DFT results

HLE17 predicts that GdCuOSe [P4/nmm] has a net magnetization of 1.75 μB per atom.
TPSS gives MnScAlS2Se2 [P1] a net magnetization of 0.71 μB per atom.
PBEsol predicts that Mg8Sr3Er [P-4m2] (remark: doubtful: the run may have ended in a false, metastable or unconverged electronic or spin state) has a net magnetization of 0.20 μB per atom.
LDA predicts that Cu3AlNi2 [P3m1] (remark: doubtful) has a net magnetization of 0.03 μB per atom.
PBEsol predicts that NbCo2Zn [Fm-3m] (+2.4% equibiaxial strain in (001)) has a net magnetization of 0.19 μB per atom.
rVV10 gives RuNiMgGa [F-43m] (cell parameters taken from RuNiZnGa) a net magnetization of 0.00 μB per atom.
r2SCAN predicts that Fe2Co [Cmmm] has a net magnetization of 2.40 μB per atom.
optPBE-vdW gives CoNi2In2 [P3m1] a net magnetization of 0.26 μB per atom.
PBEsol predicts that PbCrF6 [R-3] (cell parameters taken from PbMoF6) has a net magnetization of 0.25 μB per atom.
PBEsol gives MnPd8 [I4/mmm] a net magnetization of 0.58 μB per atom.
HISS predicts that MnNi5 [Cmmm] (strained +2.25% in shear between [100] and [010]) has a net magnetization of 1.54 μB per atom.
PBEsol predicts that CoPdNi4 [Cmmm] (+1.5% equibiaxial strain in (001)) has a net magnetization of 0.80 μB per atom.
PBEsol gives AgNi [Pm-3m] a net magnetization of 0.09 μB per atom.
r2SCAN+rVV10 gives FeRh2In [P4/mmm] (uniaxial [100] strain of -4.5%, laterally clamped) a net magnetization of 1.15 μB per atom.
PBEsol predicts that Hf4CoAg [P4/mmm] has a net magnetization of 0.06 μB per atom.
LDA predicts that VSnS3Se [Pm] (remark: doubtful: it relaxed to a cell whose proportions differ from the given one's by over 8%) has a net magnetization of 0.00 μB per atom.
PBEsol predicts that NiPt [R-3m] (+0.75% equibiaxial strain in (10-10)) has a net magnetization of 0.48 μB per atom. When unstrained NiPt (disordered, Fm-3m) is measured, the saturation moment per atom is 0.25 μB (disordered, vibrating sample magnetometer).
PBEsol predicts that CrRu [Pm-3m] has a net magnetization of 0.90 μB per atom.
MS-PBEl gives MnAgGa [P63/mmc] (on the lattice of MnCuGa) a net magnetization of 1.06 μB per atom.
rSCAN gives CrTiCN [R3m] (at a pressure of 7.5 GPa) a net magnetization of 0.62 μB per atom.
LDA gives 1T-VSe2 [P-3m1] (-0.8% equibiaxial strain in (0001)) a net magnetization of 0.00 μB per atom.
HISS predicts that ordered Mo0.25W0.75O2 [Pm-3m] has a net magnetization of 0.67 μB per atom.
LDA predicts that Ni2AlGa [P4/mmm] (on the lattice of Pd2AlGa) has a net magnetization of 0.00 μB per atom.
WC predicts that PtNi2Ga [P4/mmm] has a net magnetization of 0.16 μB per atom.
r2SCAN predicts that half-Heusler MnCoTe has a net magnetization of 1.33 μB per atom.
r2SCAN gives VRuPtAu [Pmmm] (+3% biaxial strain in the (100) plane, other dimensions held) (remark: doubtful) a net magnetization of 0.06 μB per atom.
PBEsol gives LaNiO2 [P4/mmm] a net magnetization of 0.00 μB per atom.
r2SCAN gives NbV2Fe3Ir3Ni3 [P-1] (remark: doubtful) a net magnetization of 0.44 μB per atom.
TM predicts that MnS2 [R-3m] has a net magnetization of 1.00 μB per atom.
PBEsol predicts that Fe2Pd4CuPt [Cmmm] (at a pressure of 4 GPa) has a net magnetization of 0.94 μB per atom.
HSE06 predicts that YMn2Si2 [Fmmm] has a net magnetization of 1.56 μB per atom.
r2SCAN gives ScFePt2 [C2/m] a net magnetization of 0.70 μB per atom.